We ran r²SCAN+rVV10 on 1T-HfS2 (P-3m1) (no spin) and found that its formation energy per atom is -1.82 eV atom⁻¹.
We ran r²SCAN+rVV10 on Rb3LaO3 (rubidium lanthanum oxide) (C2/m) and found that its formation energy per atom is -2.04 eV atom⁻¹.
We ran r²SCAN+rVV10 on spinel Al2ZnS4 and found that its formation energy per atom is -1.23 eV atom⁻¹.
We ran DFT (r2SCAN) on the La-Ta-Ru compound LaTa2Ru3 (P4/mmm) and found that its formation energy per atom is -0.34 eV atom⁻¹.
When Sn12Ge11OsO48 (Cmmm) is calculated with B3LYP, the formation energy per atom is -1.58 eV atom⁻¹.
We ran r²SCAN+rVV10 on PbWTe3 (lead tungsten telluride) (P-1) and found that its formation energy per atom is -0.23 eV atom⁻¹.
We ran hybrid DFT (HSE06) on YScO3 (yttrium scandium oxide) (P6_3cm) and found that its formation energy per atom is -3.71 eV atom⁻¹.
We ran DFT (LDA) on Cu2NiGe (copper nickel germanide) (Pmmn) and found that its formation energy per atom is -0.13 eV atom⁻¹.
We ran r²SCAN+rVV10 on NaW3S7 (sodium tungsten sulfide) (P1) and found that its formation energy per atom is -0.88 eV atom⁻¹.
We ran r²SCAN+D4 on Hf4CuGe4Se12 (R3m) and found that its formation energy per atom is -0.92 eV atom⁻¹.
We ran r²SCAN+rVV10 on PbSn3Te4 (lead tin telluride) (Pm-3m) and found that its formation energy per atom is -0.33 eV atom⁻¹.
When KSc4Zr3N8 (R-3m) is calculated with DFT (r2SCAN), the formation energy per atom is -1.92 eV atom⁻¹.
When RbV7O16 (rubidium vanadium oxide) (P1) is calculated with DFT (r2SCAN), the formation energy per atom is -2.53 eV atom⁻¹.
When Ni4ZnB4 (nickel zinc boride) (Immm) is calculated with DFT (r2SCAN), the formation energy per atom is -0.20 eV atom⁻¹.
We ran r²SCAN+rVV10 on WAs2Se2 (P3m1) and found that its formation energy per atom is -0.32 eV atom⁻¹.
When InSbTe3 (Pnma) is calculated with r²SCAN+rVV10, the formation energy per atom is -0.24 eV atom⁻¹.
We ran DFT (r2SCAN) on Hg2Zr2Hf3C2N2 (R-3m) and found that its formation energy per atom is -1.17 eV atom⁻¹.
We ran DFT (r2SCAN) on CuAu-I-type PdMn and found that its formation energy per atom is -0.55 eV atom⁻¹.
When TaTiSb3S4 (P1) is calculated with r²SCAN+D4, the formation energy per atom is -0.87 eV atom⁻¹.
We ran DFT (r2SCAN) on Dy2Pt2O7 (P21) and found that its formation energy per atom is -2.11 eV atom⁻¹.
When the La-Pt-Ga compound LaPt3Ga2 (P6/mmm) is calculated with DFT (r2SCAN), the formation energy per atom is -1.01 eV atom⁻¹.
We ran DFT (r2SCAN) on Cu3Y4Ca8O6N6 (Immm) and found that its formation energy per atom is -2.09 eV atom⁻¹.
When Ba2Pt (R-3m) is calculated with rev-vdW-DF2, the formation energy per atom is -0.68 eV atom⁻¹.
When CdPtO2(OH)2 (P21/c) is calculated with r²SCAN+rVV10, the formation energy per atom is -1.01 eV atom⁻¹.
We ran rev-vdW-DF2 on Bi4SnTe7 (bismuth tin telluride) (P-3m1) and found that its formation energy per atom is -0.24 eV atom⁻¹. Experiment gives it a formation enthalpy of -255.8 kJ/mol (298 K, EMF).
We ran hybrid DFT (HSE06) on Cd21NiSe22 (cadmium nickel selenide) (P-1) and found that its formation energy per atom is -0.59 eV atom⁻¹.
We ran DFT (r2SCAN) on ZrSiSb (Pnma) and found that its formation energy per atom is -0.59 eV atom⁻¹.
We ran r²SCAN+rVV10 on GeSiAs (C2/m) and found that its formation energy per atom is -0.01 eV atom⁻¹.
When ordered Hg0.2Cd0.8O (I4/m) is calculated with DFT (r2SCAN), the formation energy per atom is -1.05 eV atom⁻¹.
We ran DFT (r2SCAN) on WNbZrHf2C5 (P6_3mc) and found that its formation energy per atom is -0.78 eV atom⁻¹.
When La3GaTe6 (lanthanum gallium telluride) (Cmc2_1) is calculated with DFT (r2SCAN), the formation energy per atom is -1.49 eV atom⁻¹.
When Zr3InN (zirconium indium nitride) (Cmcm) is calculated with DFT (r2SCAN), the formation energy per atom is -1.06 eV atom⁻¹.